Simulation summary

Task: estimate the DFT (PBEsol) result for NbRhCoGa (F-43m) (remark: without LO-TO splitting).
Answer: highest phonon wavenumber at q = 0 (without LO–TO splitting) 198 1/cm

Q: What does PET-MAD-S 1.6 (machine-learned potential) give for neutral Ti on the Ru site (Ti(Ru)) in Ti2Ru (Cmcm) (36-atom cell, Ti-rich)?
A: The E_f is 0.25 eV.

Task: estimate the DFT (PBEsol) result for a neutral In vacancy (next to 4 P) in In4P3As (Pmm2) (32-atom cell) (remark: doubtful: the moment doesn't fit the electron count, so bands are partly filled on this k-mesh).
Answer: M_tot per cell 1.746 μ_B and highest spin magnetic moment among all atomic sites 0.200 μ_B

Q: What does rMS-RPBEl give for Ni3Cu5 (Fmmm)?
A: The theoretical bandgap energy is 0.00 eV.

Task: estimate the MACE-MPA-0 (machine-learned potential) result for Sc2TiNbGe2 (P-4m2).
Answer: average volume per atom 18.5 Å³ per atom

Q: What does DFT-LDA give for the (110) surface of MgRuRhSi (F-43m) (10.5 Å film)?
A: The theoretical bandgap energy is 0.00 eV.

Q: What does DFT (PBEsol) give for the (11-20) surface of MgAuP (P3m1) (8.2 Å film)?
A: The theoretical bandgap energy is 0.26 eV.

Task: estimate the HISS result for a neutral vacant I site (Va(I)) (site 1 of 3) in Sc2I3 (C2/m) (30-atom cell).
Answer: theoretical max. energy gap near EF 0.899 eV, theoretical E_LUMO − E_HOMO 0.899 eV, M_tot per cell 1 μ_B and highest spin magnetic moment among all atomic sites 0.243 μ_B